Calculated properties

[r²SCAN+rVV10] amorphous WO3, reaction W-O + HBr → W-Br + H-O of one molecule with one W-O bond, at one 1.7 Å bond picked for a low transition state, with the attacked W bonded to 4 O, and the leaving O to 1 W, in the product (remark: a learned potential made the glass; other bonds change too; its cells are open ones, with large voids; the molecule splits at another bond first; the attacked bond doesn't fully break): Bader effective charge of the W being attacked = 2.96 e, q_Bader(leaving O) = -1.11 e, Bader charge of the molecule-derived Br = -0.47 e, AIM charge on the hydrogen atom being transferred = 0.68 e